First-principles data

tetragonal AuIr₃Y₂Ge₄ (P4̄m2) was studied in r²SCAN, where its Y-site V_zz equals 3.89 ×10²¹ V/m² and its EFG asymmetry parameter η at the Y site equals 0.38. Within r2SCAN+U, orthorhombic V₂TaSnO₈ (Cmmm) is found to have a Sn-site V_zz of -9.40 ×10²¹ V/m², an EFG asymmetry parameter η at the Sn site of 0.78, a Ta-site V_zz of 18.5 ×10²¹ V/m², an EFG asymmetry parameter η at the Ta site of 0.51, an absolute value of the nuclear quadrupole coupling constant of tantalum of 1414 MHz and a Ta NQR frequency ν_NQR (highest line) of 295 MHz. Within r²SCAN, orthorhombic Ag₂SrF₆ (Cmcm) is found to have an Ag-site V_zz of -13.8 ×10²¹ V/m², an EFG asymmetry parameter η at the Ag site of 0.21, a Sr-site V_zz of -4.50 ×10²¹ V/m², an EFG asymmetry parameter η at the Sr site of 0.66, an absolute value of the nuclear quadrupole coupling constant of strontium of 33.2 MHz and a Sr NQR frequency ν_NQR (highest line) of 5.33 MHz. tetragonal Ni₂HfY (P4/mmm) was studied in r²SCAN, where its Ni-site V_zz equals -3.40 ×10²¹ V/m², its EFG asymmetry parameter η at the Ni site equals 0.00, its absolute value of the nuclear quadrupole coupling constant of nickel equals 13.3 MHz and its Ni NQR frequency ν_NQR (highest line) equals 6.66 MHz.